DFT-r2SCAN run on Rb₂AuBi [#63] finished: K0 = 15 GPa
DFT-HSE06 run on BaBi₂Al₂O₇ [#155] finished: E_form = -2.33 eV/atom
PET-MAD-S 1.6 (machine-learned potential) run on AuCd₅Ga₄ [#166] (remark: without LO-TO splitting) finished: ω_max(Γ) = 136 cm^-1
PBEsol+DMFT run on Ti₂Co₃Zn [#164] finished: largest paramagnetic-state d-shell local moment at long times = 0.351 μ_B, max. d-shell μ_inst = 1.626 μ_B, QP mass enhancement = 1.493